At the r2SCAN shifted to the HSE06 gap level, EuH2P2O7 [C2/c] shows a direct-transition absorption onset at α = 1 × 10⁴ cm⁻¹ of 4.44 eV, a calculated onset energy in excess of the band gap Eg of 1.47 eV, a direct-transition absorption onset at α = 10 × 10⁴ cm⁻¹ of 4.69 eV, an absorption coefficient at 589 nm from direct transitions of 0.00 per μm and a photovoltaic efficiency limit of a 0.5 μm film from direct optical transitions of 0.4 %.